Simulation summary

compound & space group & case & functional & remark & result \\
\hline
MgPt2In & I4/mmm & - & DFT-PBEsol & - & energy of formation -0.7 eV per atom \\
brannerite (UTi$_{2}$O$_{6}$) & - & (010) facet, 5.6 Å film & PBEsol+U+SOC & doubtful & density of states within about 0.2 eV of the Fermi level 0.286 states/eV per atom \\
hexagonal LaYNi$_{4}$Sn$_{2}$ & P-6m2 & - & DFT-HSE06 & - & theoretical band gap 0.0 eV \\
(101) tetragonal CaCu$_{8}$As$_{4}$ surface & I4/m & 7.1 Å film & r2SCAN+rVV10 & doubtful: it includes the strain energy of another functional's geometry & surface energy 1.0 J/m² \\
(010) monoclinic RuBiSb surface & P2$_{1}$/c & 6.8 Å film & r2SCAN+rVV10 & - & electron affinity 4.6 eV \\
tetragonal SrAu$_{2}$Ag$_{2}$ & I4/mmm & - & SevenNet-l3i5 (machine-learned potential) & - & energy of formation -0.4 eV per atom \\
ScTi2Zn6 & P6/mmm & (10-10) surface, 12.7 Å film & DFT-r2SCAN & - & density of states within about 0.2 eV of the Fermi level 0.936 states/eV per atom \\
TiIrCoSi & F-43m & - & DFT-HSE06 & not the ground state & theoretical widest gap near the Fermi level 1.009 eV; theoretical gap between filled and empty levels 1.009 eV; largest spin moment on one atom 1.805 μB \\
TlNi3O6 & C2/m & - & DFT-r2SCAN & - & density of states within about 0.2 eV of the Fermi level 0.742 states/eV per atom \\
(100) tetragonal Rb$_{2}$K$_{2}$OBr$_{2}$ surface & I4/mmm & 10.3 Å film & r2SCAN+D4 & - & theoretical smallest direct gap 1.345 eV \\
monoclinic TaAt$_{4}$ & C2/m & Te-on-At substitution (Te$_{At}$) (site 3 of 3), 1 in 24 & rev-vdW-DF2 & doubtful: it includes the strain energy of another functional's geometry & substitution energy 0.9 eV \\
(100) orthorhombic InGa$_{4}$AsSb$_{4}$ surface & Imm2 & 4.3 Å film & DFT-HSE06 & - & electron affinity 3.6 eV \\
(100) tetragonal WFe$_{2}$Ni surface & I-4m2 & 7.2 Å film & SevenNet-l3i5 (machine-learned potential) & - & surface energy 3.1 J/m² \\
TiRh2Pd & P4/mmm & neutral Ti vacancy, 32-atom cell, from the pure elements & PET-OMAD-S (machine-learned potential) & - & defect formation energy 4.4 eV \\
tetragonal MgHgSi$_{2}$As$_{4}$ & I-4 & Te-on-As substitution (Te$_{As}$), 1 in 20 & MS-PBEl & doubtful: it includes the strain energy of another functional's geometry & substitution energy 1.1 eV \\
Sc6Zn5Si & Cmmm & - & MACE-MPA-0 (machine-learned potential) & - & energy of formation -0.4 eV per atom \\